| Compound | Case | Theory | Silicon–carbon separation along the bond to the leaving group [angstrom] | Imag. freq. (abs. value) [1/cm] | Si-O distance (forming bond) [angstrom] | Angle of the bond being formed to the leaving-group bond [°] |
|---|---|---|---|---|---|---|
| second transition state (TS2) on the pathway in which HF2⁻ attacks Si(NH2)3-CH2SiH3 (a cluster representing SiCN) in water and breaks its Si–C bond | 3 further explicit waters, etchant at 1 mol/L, associative path; at this point: Si-O forms and H transfer | B3LYP-D4/C-PCM | 1.897 | 149 | 2.755 | 83 |